Calculated properties

We ran MACE-MPA-0 (machine-learned potential) on MgCd2ZnS2O2 (Pm) and found that its transverse elastic wave velocity in the polycrystal is 2.218 km/s and its Debye temperature from elastic wave velocities is 280.4 K. When BaSrZnAs2 (Cmc21) is calculated with B1WC, the calculated band gap is 1.11 eV.